Calculated properties

Q: What does r2SCAN+rVV10 give for monoclinic Mg<sub>9</sub>Zn<sub>2</sub>O<sub>11</sub>HF in P2/m (remark: or more)?
A: The hole effective mass in the heaviest direction is 50 m_0.

Task: estimate the DFT (r2SCAN) result for orthorhombic AgYGe<sub>2</sub>Se<sub>4</sub> in Fmm2.
Answer: hole effective mass in the heaviest direction 4.28 m_0, VB1–VB2 splitting at the VBM 0.33 eV, closest approach in energy of the top valence band to the next lower band around the VBM 0.03 eV and energy separation between the VBM and the opposite-spin valence band edge 0.00 eV

Task: estimate the DFT (r2SCAN) result for Al2Se3 in Cc.
Answer: hole effective mass in the heaviest direction 5.05 m_0, VB1–VB2 splitting at the VBM 0.91 eV, closest approach in energy of the top valence band to the next lower band around the VBM 0.59 eV and energy separation between the VBM and the opposite-spin valence band edge 0.00 eV

Task: estimate the DFT (r2SCAN) result for rhombohedral CrAlO<sub>3</sub> in R3c.
Answer: hole effective mass in the heaviest direction 6.19 m_0, VB1–VB2 splitting at the VBM 0.20 eV, closest approach in energy of the top valence band to the next lower band around the VBM 0.00 eV and energy separation between the VBM and the opposite-spin valence band edge 1.76 eV